Simulation summary

| Compound | System | Method | Remark | Result |
|---|---|---|---|---|
| hydroxyl-covered monoclinic HfO2(-111) with OH densities of 2.3 nm⁻² (terminal) and 2.3 nm⁻² (bridging) | C atom (in C4H10Ga; bonded to 3 H and C; 1.4 Å above the adsorbate-free surface's top heavy atom) of the adsorbed product of the step O-H* + GaEt3 → O-GaEt2* + C2H6, θ = 0.76 nm⁻² | r²SCAN on r²SCAN+rVV10 geometries | the product may have lower forms | Bader charge on C in the ground state 0.06 e; Bader charge of C with the core hole (hole charge included) -1.05 e; ΔN_Bader of the adsorbate (core-hole state minus ground state, overestimates charge transfer) 0.12 |
| α-cristobalite SiO2(101) with 2.4 OSiMe3 and 2.4 OH per nm² | C atom (in a molecule with no bond to the surface; bonded to 3 H and C; C-C 1.53 Å) of intact adsorbed 2,2,6,6-tetramethyl-3,5-heptanedione (enol), coverage 0.61 per nm² | r²SCAN on r²SCAN+rVV10 geometries | one of several forms of this termination | Bader charge on C in the ground state -0.05 e; Bader charge of C with the core hole (hole charge included) -1.13 e; ΔN_Bader of the adsorbate (core-hole state minus ground state, overestimates charge transfer) 0.05 |
| β-Si3N4(0001) termination carrying 6.0 NH2 + 6.0 NH per nm² | C atom (in C9H24N3Zr; bonded to 3 H and C; one of 3 alike) of the adsorbed product of the step N-H* + Zr(NEtMe)4 → N-Zr(NEtMe)3* + HNEtMe, θ = 0.67 nm⁻² | r²SCAN on r²SCAN+rVV10 geometries | the product may have lower forms | Bader charge on C in the ground state 0.00 e; Bader charge of C with the core hole (hole charge included) -1.07 e; ΔN_Bader of the adsorbate (core-hole state minus ground state, overestimates charge transfer) 0.11; highest minus lowest initial-state C 1s core-level shift (CLS) among like atoms 0.26 eV |
| OH-terminated α-Al2O3(0001) with terminal and bridging OH densities of 5.1 and 5.1 nm⁻², respectively | C atom (in C4H13N2Si; bonded to 3 H and N; one of 4 alike) of the adsorbed product of the step O-H* + SiH(NMe2)3 → O-SiH(NMe2)2* + HNMe2, θ = 0.73 nm⁻² | r²SCAN on r²SCAN+rVV10 geometries | the product may have lower forms | Bader charge on C in the ground state 0.24 e; Bader charge of C with the core hole (hole charge included) -0.82 e; ΔN_Bader of the adsorbate (core-hole state minus ground state, overestimates charge transfer) 0.13; highest minus lowest initial-state C 1s core-level shift (CLS) among like atoms 0.23 eV |
| pristine TiN (100) facet | C atom (in C9H24N3Zr; bonded to 3 H and N; one of 3 alike) of the adsorbed product of the step Zr(NEtMe)4 → Zr(NEtMe)3* + NEtMe*, θ = 0.86 nm⁻² | r²SCAN on r²SCAN+rVV10 geometries | the product may have lower forms; the hole is probably overscreened in this small cell | Bader charge of C with the core hole (hole charge included) -0.77 e; ΔN_Bader of the adsorbate (core-hole state minus ground state, overestimates charge transfer) 0.66 |